Calculated properties

Hf8C3N2 in C2/m, No. 12; r2SCAN; density 12.88 g/cm³; energy above competing phases 18 meV/atom; cohesive energy 7.61 eV/atom; states at Fermi level 0.37 per eV per atom
InSbSe in P3m1; HSE06 with spin-orbit coupling; excess of the least direct gap over the band gap by HSE06 with spin-orbit coupling 0.00 eV; narrowing of HSE06's band gap by spin-orbit coupling 0.11 eV
Cu2IrO3 in C2/m, No. 12; r2SCAN; calculated band gap 0.00 eV
CsYTi2O6 in P4/mmm; r2SCAN+rVV10; mean surface energy of the equilibrium shape 0.69 J/m²; share of the equilibrium shape on its main form of face 53 %; flatness of the equilibrium shape 2.1; elongation of the equilibrium shape 1; sphericity of the equilibrium shape 0.84; formation energy of a 5 nm particle -3.269 eV per atom
Ho3Cu2Si4 in P-62m, No. 189; r2SCAN; density 7.38 g/cm³; energy above competing phases 9 meV/atom; states at Fermi level 0.41 per eV per atom
PdPtHg2 in Cmcm, (010) surface; r2SCAN; work function 4.83 eV
Hf7Nb42Ge23 in Pm; r2SCAN; bulk modulus 178 GPa
AuGe2 in Pa-3, No. 205; r2SCAN; formation energy 0.12 eV per atom
BiICl4 in C2/c; r2SCAN+D4; exfoliation energy 8.4 meV/Å²
CsZnPH4Br4 in P2_1/c, No. 14; r2SCAN; bulk modulus 12 GPa
Mo2Pd in C2/m, No. 12; r2SCAN; formation energy 0.03 eV per atom
Mg3CuAu9Zn7 in Pmmm; r2SCAN; volume 15.8 Å³ per atom
ordered BeTe0.5Se0.5 in I-42d, No. 122; r2SCAN; bulk modulus 68 GPa
2H-AlP; r2SCAN; formation energy -0.74 eV per atom; vs observed: AlP (F-43m): formation enthalpy -39.8 kcal/mol, or -0.863 eV/atom (298 K)
Mg3Zn8SiTe12 in P1, No. 1; HSEsol; calculated band gap with spin-orbit coupling 1.36 eV; density 5.08 g/cm³; energy above competing phases 86 meV/atom
Sr6MgFe2WO14 in P4, No. 75, neutral point defect V_O; r2SCAN+U; change of the net moment by a vacancy 2 μB
LiIn2AsTeSe in P-4m2, No. 115; HSE06; calculated least direct gap 1.09 eV; calculated band gap with spin-orbit coupling 0.83 eV
CsCrSe in P4/nmm; r2SCAN+rVV10; volume 28.2 Å³ per atom
Hf10Ge7(2-1-12) slab in P-31m, No. 162; r2SCAN; surface energy 1.70 J/m²
K3CuTe2 in R-3c; r2SCAN+rVV10; bulk modulus 16 GPa
Sc6CrO12 in R-3; r2SCAN; calculated band gap 1.08 eV
RuSbTe(0 1 1) slab in Pnma, No. 62; r2SCAN; surface energy 0.55 J/m²
Rb8WMo8Sb6TeO48 in C2, No. 5; HSE06; calculated band gap with spin-orbit coupling 1.62 eV
TlAgCd2Se4 in I-4, No. 82; r2SCAN; calculated band gap 0.08 eV
TbCu4Cd in F-43m, (110) surface; r2SCAN; surface energy 1.58 J/m²
Li4TaNb3O12 in R3, No. 146; HSE06; magnetic moment 0.00 μB per atom
CaLaSiO3N in Pnma, No. 62; HSE06; calculated least direct gap 3.72 eV; calculated band gap with spin-orbit coupling 3.72 eV; density 4.25 g/cm³; energy above competing phases 71 meV/atom
Fe3Si(0001) slab in P6_3/mmc, No. 194; RPBE; adsorption energy of C by RPBE 2.36 eV; adsorption energy of O by RPBE -0.06 eV; adsorption energy of C less that of O by RPBE 2.42 eV
Hf9Ti11Si12 in P-62m; r2SCAN; volume 16.6 Å³ per atom
Fe2Co(2 1 3) slab in I4/mmm, No. 139; r2SCAN; surface energy 2.90 J/m²
RbAgCuTaS4 in Ama2, No. 40; HSE06; calculated least direct gap 3.02 eV; calculated band gap with spin-orbit coupling 3.00 eV
LuScTi4Ni8Pd10 in P4/mmm, No. 123; r2SCAN; shear modulus 85 GPa; Young's modulus 221 GPa